non-crystalline SiBCN with 8 atom % H (represented by Si$_{28}$B$_{24}$N$_{54}$C$_{8}$H$_{10}$), reaction B-C + NH3 → B-NH2 + H-C of one molecule with one B-C bond, at one 1.55 Å bond picked as typical, with the attacked B bonded to 2 N and 1 C, and the leaving C to 2 B and 2 Si at angles of 99°, 111° and 118° to the bond, with the molecule beside it, before it reacts / r2SCAN+rVV10 (remark: the glass is a bond-switching model; other bonds change too) / B–C distance (attacked atom to leaving atom): 1.55 Å / internuclear distance r between the attacked boron and the nitrogen of the attacking molecule: 4.52 Å / r(N_mol···H_transferred): 1.03 Å / internuclear distance r from the migrating H to the leaving-group C: 4.83 Å
amorphous Al$_{2}$O$_{3}$ surface with 7.2 fluorine atoms per square nanometer, etch step *AlF2 + HCl(g) → *AlF2-Cl + H (on 1 O) (HCl splitting its H-Cl bond), initial bonded neighbors of the site's Al atom: F 1.65 Å, F 1.72 Å, O 1.79 Å, O 1.82 Å, 1.11 nm² slab cell / rev-vdW-DF2//r2SCAN+rVV10 (remark: not checked against measurements; one patch of a glass that a learned potential made; one site of one small amorphous model; the surface is metastable, as it has a lower form) / E$_{act}$ (adsorbed reactants → TS): 0.84 eV / ΔE‡ measured from the separated reactants: 0.21 eV / activation energy of the reverse reaction: 0.32 eV
amorphous In-Ga-Zn oxide (In:Ga:Zn = 4:1:1), In atom (neighbours O at 2.10, 2.12, 2.17, 2.18, 2.18 and 2.35 Å; nearest metal In at 3.03 Å), defect-free, quenched sample 3 / LAK ΔSCF on r2SCAN geometries (remark: not checked against measurements; a learned potential made the glass) / In 3d core-level shift (CLS) from the mean In binding energy in the pristine film: -0.11 eV
single iridium adatom on the clean (001) face of tetragonal W$_{2}$N isostructural with β-Mo$_{2}$N / rev-vdW-DF2 (remark: the same calculation in r2SCAN+rVV10 missed its lab check on metal adatoms; the adatom is metastable, as it's lower once it enters or rearranges the surface; the surface is metastable, as it has a lower form) / adatom binding energy relative to the free atom (negative = bound): -7.263 eV
the reaction CN* → C* + N* on Co(0001) / harmonic transition-state theory on optB88-vdW//rev-vdW-DF2 (remark: the same calculation in rev-vdW-DF2 missed its lab check on barriers) / base-10 logarithm of the forward reaction rate constant in s⁻¹ at 200 °C: -6.8 / base-10 logarithm of the forward reaction rate constant in s⁻¹ at 300 °C: -3.4 / base-10 logarithm of the forward reaction rate constant in s⁻¹ at 400 °C: -1.0 / base-10 logarithm of the per-site reverse rate constant in s⁻¹ at 300 °C and unit coverages: -0.8
H atom elimination from RuHCl3 upon gas-phase electron capture to leave the RuCl3⁻ anion / CCSD(T)//ωB97X-D3(BJ) (remark: not checked against measurements; a large triples correction; a ground state's spin is unsure) / E$_{th}$ (thermochemical, 0 K): -1.44 eV
gas-phase dissociative electron attachment e⁻ + Hf(NMe2)3(OEt) → Hf(NMe2)2(OEt)⁻ + NMe2 / PBE0-D3(BJ)//ωB97X-D3(BJ) (remark: not checked against measurements) / E$_{th}$ (thermochemical, 0 K): 3.78 eV
the gas-phase dissociative ionization e⁻ + SiH2(C2H4) → SiH(C2H4) + H⁺ + 2 e⁻ / ωB97M-V//ωB97X-D3(BJ) (remark: not checked against measurements) / E$_{th}$ (thermochemical, 0 K): 17.39 eV